First-principles data

Calculations on Ca₂Pd(PO₄)₂ in No. 12 with DFT-r2SCAN yield an electrons per atom (filled shells, Pd 4d) of 8.6, a band centre from the valence band top (filled shells, Pd 4d) of -1.30 eV, an electrons per atom (filled shells, P 3p) of 1.1, a band centre from the valence band top (filled shells, P 3p) of -5.89 eV, an electrons per atom (filled shells, O 2p) of 5.1 and a band centre from the valence band top (filled shells, O 2p) of -3.73 eV.
Calculations on Ba₆BiSe₄ in No. 63 with r2SCAN+rVV10 yield an electrons per atom (filled shells, Se 4p) of 5.5 and a band centre from the Fermi level (filled shells, Se 4p) of -3.37 eV.
With DFT-r2SCAN, we obtain for Sc2CoNiGa in Imm2 an electrons per atom (filled shells, Sc 3d) of 1.9, a band centre from the Fermi level (filled shells, Sc 3d) of -2.03 eV, an electrons per atom (filled shells, Co 3d) of 8.0, a band centre from the Fermi level (filled shells, Co 3d) of -1.58 eV, an electrons per atom (filled shells, Ni 3d) of 8.9 and a band centre from the Fermi level (filled shells, Ni 3d) of -2.24 eV.
Calculations on Pt₂InAl in No. 47 with DFT-r2SCAN yield an electrons per atom (filled shells, Pt 5d) of 9.1, a band centre from the Fermi level (filled shells, Pt 5d) of -4.11 eV, an electrons per atom (filled shells, In 5s) of 1.0, a band centre from the Fermi level (filled shells, In 5s) of -7.16 eV, an electrons per atom (filled shells, In 5p) of 2.2 and a band centre from the Fermi level (filled shells, In 5p) of -4.68 eV.
With DFT-r2SCAN, we obtain for Sr2AcBiO6 in P21/c an electrons per atom (filled shells, Bi 6s) of 1.0, a band centre from the valence band top (filled shells, Bi 6s) of -8.02 eV, an electrons per atom (filled shells, Bi 6p) of 1.2, a band centre from the valence band top (filled shells, Bi 6p) of -3.45 eV, an electrons per atom (filled shells, Ac 6d) of 1.2 and a band centre from the valence band top (filled shells, Ac 6d) of -2.02 eV.
Calculations on K₃Y₂SbTe₆ in No. 12 with r2SCAN+rVV10 yield an electrons per atom (filled shells, Te 5s) of 1.8, a band centre from the valence band top (filled shells, Te 5s) of -10.14 eV, an electrons per atom (filled shells, Te 5p) of 4.8 and a band centre from the valence band top (filled shells, Te 5p) of -1.58 eV.
With r2SCAN+rVV10, we obtain for KAgSnBr₆ in No. 163 an electrons per atom (filled shells, Sn 5p) of 1.9, an electrons per atom (filled shells, Br 4p) of 5.4 and a band centre from the valence band top (filled shells, Br 4p) of -2.14 eV.
Calculations on Ca3Fe2Hf2SiO12 in I41/acd with r2SCAN+U yield an electrons per atom (filled shells, Fe 3d) of 5.7, a band centre from the valence band top (filled shells, Fe 3d) of -4.94 eV, an electrons per atom (filled shells, Hf 5d) of 1.7, a band centre from the valence band top (filled shells, Hf 5d) of -3.28 eV, an electrons per atom (filled shells, Si 3p) of 0.9 and a band centre from the valence band top (filled shells, Si 3p) of -4.60 eV.
With DFT-r2SCAN, we obtain for FeCo₂B in No. 62 an electrons per atom (filled shells, Fe 3d) of 6.6, a band centre from the Fermi level (filled shells, Fe 3d) of -3.50 eV, an electrons per atom (filled shells, Co 3d) of 7.8, a band centre from the Fermi level (filled shells, Co 3d) of -2.91 eV, an electrons per atom (filled shells, B 2p) of 2.9 and a band centre from the Fermi level (filled shells, B 2p) of -4.96 eV.
Calculations on Sc2ZrGaC in P4/mmm with DFT-r2SCAN yield an electrons per atom (filled shells, Sc 3d) of 1.8, a band centre from the Fermi level (filled shells, Sc 3d) of -2.22 eV, an electrons per atom (filled shells, Zr 4d) of 2.9, a band centre from the Fermi level (filled shells, Zr 4d) of -2.34 eV, an electrons per atom (filled shells, Ga 4s) of 1.2 and a band centre from the Fermi level (filled shells, Ga 4s) of -6.50 eV.
With DFT-r2SCAN, we obtain for ZrTi₃Zn₄ in No. 123 an electrons per atom (filled shells, Zr 4d) of 3.7, a band centre from the Fermi level (filled shells, Zr 4d) of -1.84 eV, an electrons per atom (filled shells, Ti 3d) of 3.2, a band centre from the Fermi level (filled shells, Ti 3d) of -1.38 eV, an electrons per atom (filled shells, Zn 3d) of 9.9 and a band centre from the Fermi level (filled shells, Zn 3d) of -7.33 eV.
With r2SCAN+rVV10, we obtain for Tl₅PaS₆ in No. 12 an electrons per atom (filled shells, Tl 6s) of 1.7, a band centre from the Fermi level (filled shells, Tl 6s) of -4.57 eV, an electrons per atom (filled shells, Tl 6p) of 1.0, an electrons per atom (filled shells, Pa 6d) of 2.7, an electrons per atom (filled shells, Pa 5f) of 1.6 and a band centre from the Fermi level (filled shells, Pa 5f) of -1.69 eV.
Calculations on Zr₂ZnB₂ in No. 65 with DFT-r2SCAN yield an electrons per atom (filled shells, Zr 4d) of 3.2, a band centre from the Fermi level (filled shells, Zr 4d) of -2.26 eV, an electrons per atom (filled shells, Zn 3d) of 9.9, a band centre from the Fermi level (filled shells, Zn 3d) of -7.19 eV, an electrons per atom (filled shells, B 2p) of 2.6 and a band centre from the Fermi level (filled shells, B 2p) of -3.59 eV.
Calculations on BaSn₂O₃ in No. 12 with r2SCAN+rVV10 yield an electrons per atom (filled shells, Ba 5p) of 5.9, a band centre from the valence band top (filled shells, Ba 5p) of -13.57 eV, an electrons per atom (filled shells, Sn 5s) of 1.4, a band centre from the valence band top (filled shells, Sn 5s) of -6.00 eV, an electrons per atom (filled shells, Sn 5p) of 1.4 and a band centre from the valence band top (filled shells, Sn 5p) of -4.38 eV.
Calculations on Rb3LaSb2O8 in P-3m1 with DFT-r2SCAN yield an electrons per atom (filled shells, Rb 4p) of 6.0, a band centre from the valence band top (filled shells, Rb 4p) of -8.78 eV, an electrons per atom (filled shells, La 5d) of 1.2, a band centre from the valence band top (filled shells, La 5d) of -2.37 eV, an electrons per atom (filled shells, La 4f) of 0.2 and a band centre from the valence band top (filled shells, La 4f) of -1.48 eV.
Calculations on Zn₃PI₃ in No. 6 with r2SCAN+rVV10 yield an electrons per atom (filled shells, Zn 3d) of 10, a band centre from the valence band top (filled shells, Zn 3d) of -6.49 eV, an electrons per atom (filled shells, P 3p) of 4.7, a band centre from the valence band top (filled shells, P 3p) of -1.85 eV, an electrons per atom (filled shells, I 5p) of 5.5 and a band centre from the valence band top (filled shells, I 5p) of -2.36 eV.
Calculations on GdY₇O₁₂ in No. 24 with DFT-r2SCAN yield an electrons per atom (filled shells, Gd 5d) of 1.2, a band centre from the valence band top (filled shells, Gd 5d) of -2.05 eV, an electrons per atom (filled shells, Gd 4f) of 7.1, a band centre from the valence band top (filled shells, Gd 4f) of -1.75 eV, an electrons per atom (filled shells, Y 4d) of 1.2 and a band centre from the valence band top (filled shells, Y 4d) of -2.03 eV.
Calculations on Ta₅Nb₅Mo₂ in No. 12 with DFT-r2SCAN yield an electrons per atom (filled shells, Ta 5d) of 3.9, a band centre from the Fermi level (filled shells, Ta 5d) of -1.77 eV, an electrons per atom (filled shells, Nb 4d) of 4.3, a band centre from the Fermi level (filled shells, Nb 4d) of -1.77 eV, an electrons per atom (filled shells, Mo 4d) of 5.3 and a band centre from the Fermi level (filled shells, Mo 4d) of -1.93 eV.
Calculations on Cu₂Pt(NH₃)₂(CN)₆ in No. 164 with r2SCAN+rVV10 yield an electrons per atom (filled shells, N 2p) of 3.8, a band centre from the valence band top (filled shells, N 2p) of -5.59 eV, an electrons per atom (filled shells, H 1s) of 0.4 and a band centre from the valence band top (filled shells, H 1s) of -7.88 eV.
With DFT-r2SCAN, we obtain for AgPdO(AsO₄) in No. 15 an electrons per atom (filled shells, As 4p) of 1.2, a band centre from the Fermi level (filled shells, As 4p) of -6.70 eV, an electrons per atom (filled shells, O 2p) of 4.9 and a band centre from the Fermi level (filled shells, O 2p) of -4.40 eV.
With DFT-r2SCAN, we obtain for BaCl2·H2O in Pnma an electrons per atom (filled shells, Cl 3p) of 5.8 and a band centre from the valence band top (filled shells, Cl 3p) of -0.80 eV.
With r2SCAN+U+rVV10, we obtain for NaTl2MnCl5 in Cmc21 an electrons per atom (filled shells, Tl 6s) of 1.9, a band centre from the valence band top (filled shells, Tl 6s) of -3.22 eV, an electrons per atom (filled shells, Tl 6p) of 0.8, an electrons per atom (filled shells, Mn 3d) of 5.2, a band centre from the valence band top (filled shells, Mn 3d) of -3.01 eV and an electrons per atom (filled shells, Cl 3p) of 5.6.
Calculations on Tl₅Te₂Cl in No. 140 with r2SCAN+rVV10 yield an electrons per atom (filled shells, Tl 6s) of 1.8, a band centre from the valence band top (filled shells, Tl 6s) of -5.35 eV, an electrons per atom (filled shells, Tl 6p) of 1.1, an electrons per atom (filled shells, Te 5s) of 1.7, a band centre from the valence band top (filled shells, Te 5s) of -10.87 eV and an electrons per atom (filled shells, Te 5p) of 4.3.
Calculations on SrZr(AsO₄)₂ in No. 164 with DFT-r2SCAN yield an electrons per atom (filled shells, O 2p) of 5.0 and a band centre from the valence band top (filled shells, O 2p) of -2.29 eV.